Computed values

compound; space group; theory; remark; ΔE_mix vs. Cmmm YSc3Sb4 and Cmmm YSc3As4 [meV/atom]
ordered YSc3Sb3.5As0.5; Imm2; TM; doubtful: it includes the strain energy of another functional's geometry; 10.44